Compound, Space group, Functional, Magnetization μ_0M (r2SCAN) [T]
Cs2AgFeF6, #123, r2SCAN, 0.00